First-principles data

r²SCAN+U, with Eu²⁺ and U = 5 eV gives In2PdEu (Cmcm) a r2SCAN+U energy of the lowest unoccupied 4f state of 8.7 eV and a position of the highest occupied 4f level (r2SCAN+U) of -1.7 eV.

r²SCAN predicts that RaPbF6 (R-3m) has an atomic volume of 16.7 A^3/atom.

r²SCAN predicts that Dy4N2Se3 (C2/m) has an atomic volume of 22.8 A^3/atom.

r²SCAN+U predicts that CrFe3O6 (R3) has a ΔHf of -1.86 eV/atom.

r²SCAN gives TlZrS2 (P63/mmc) (no spin) a calculated band gap of 0.00 eV.

GGA-PBE predicts that RuBa2O6 (Fm-3m) has a ρ_calc of 5.62 g/cm3, an energy relative to competing phases of 42 meV/atom and an atomisation energy per atom of 4.91 eV/atom.

r²SCAN gives RbNaIn2Te4 (P4/nbm) a ρ_calc of 5.07 g/cm3, an energy relative to competing phases of 18 meV/atom and an atomisation energy per atom of 2.77 eV/atom.

GGA-PBE gives IrNi (I41/amd) a bulk elastic modulus of 280 GPa.

GGA-PBE gives Ni3Ge (I4/mmm) a net spin moment of 0.00 μB/atom.

HSE gives InLi3Cs2S4 (I-42d) a calculated min. direct gap of 3.78 eV.

r²SCAN+U predicts that 2H-NiCsF3 has a calculated band gap of 5.15 eV.

r²SCAN gives the (021) surface of MoBe (Cmcm) a workfunction of 4.73 eV.

HSE gives Cs2KLaF6 (I4/m) a calculated min. direct gap of 8.34 eV.

r²SCAN+rVV10 gives Au2CuCsS2 (C2/m) a net spin moment of 0.00 μB/atom.

r²SCAN gives ZnHgCs2F6 (Fm-3m) a net spin moment of 0.00 μB/atom.

r²SCAN gives Be3P4O13 (P1) a ρ_calc of 2.44 g/cm3, an energy relative to competing phases of 26 meV/atom and an atomisation energy per atom of 5.64 eV/atom.

r²SCAN+rVV10 gives KMn2SbTe (I4mm) a maximum magnetic moment on an individual atom of 4.16 μB, a magnetization of 0.00 T and an energy change from FM to the most stable non-FM ordering of -353 meV per magnetic atom.

r²SCAN predicts that BeMn2B2 (Cmcm) has a ρ_calc of 5.45 g/cm3, an energy relative to competing phases of 179 meV/atom, an atomisation energy per atom of 4.75 eV/atom and a D(EF) of 0.33 per eV per atom.

GGA-PBE predicts that C15 Co2Y has a ρ_calc of 7.42 g/cm3, an energy relative to competing phases of -4 meV/atom, an atomisation energy per atom of 4.93 eV/atom and a D(EF) of 1.05 per eV per atom.

r²SCAN+rVV10 gives Al2BiSbO6 (R3) a ρ_calc of 5.69 g/cm3, an energy relative to competing phases of 39 meV/atom and an atomisation energy per atom of 5.36 eV/atom.

GGA-PBE gives LuKCs2Cl6 (Fm-3m) a net spin moment of 0.00 μB/atom.

r²SCAN predicts that Mn2YAs2 (I4/mmm) has a maximum magnetic moment on an individual atom of 3.69 μB, a magnetization of 0.00 T, an abs((N_↑ − N_↓)/(N_↑ + N_↓)) at EF of 0.0 % and an energy change from FM to the most stable non-FM ordering of -137 meV per magnetic atom.

GGA-PBE predicts that Mn5Li2F12 (C2/m) has an energy change from FM to the most stable non-FM ordering of -28 meV per magnetic atom.

DD-r²SCANH with spin-orbit coupling gives BeCuP (F-43m) a calculated band gap of 1.21 eV.